Within r²SCAN, H interstitial near SiO2 on polar-face 4H-SiC (1.5 Å into the amorphous SiO2 from interface 2, the C face, (000-1), of 4H-SiC against SiO2, bonded to 2 O at charge +1, bonded to 1 O at charge -1) (remark: one site in one model; shallow levels aren't counted; includes a wider rearrangement of the stack; the H stays a proton, with its electrons on the stack's own atoms; its depth differs with its charge) is found to have a q(E_F = E_VBM), 4H-SiC of 1 e and a defect charge state with the Fermi level at the conduction band edge of 4H-SiC of -1 e.

an interstitial H defect in the near-interface region of an Al2O3/4H-SiC(0001) stack (1.2 Å into the amorphous Al2O3 from interface 1, the Si face, (0001), of 4H-SiC against Al2O3, bonded to 1 O at charge +1, bonded to 2 Al at charge -1) was studied in HSE (remark: one site in one model; shallow levels aren't counted; includes a wider rearrangement of the stack; its depth differs with its charge), where its q(E_F = E_VBM), 4H-SiC equals 1 e and its defect charge state with the Fermi level at the conduction band edge of 4H-SiC equals -1 e.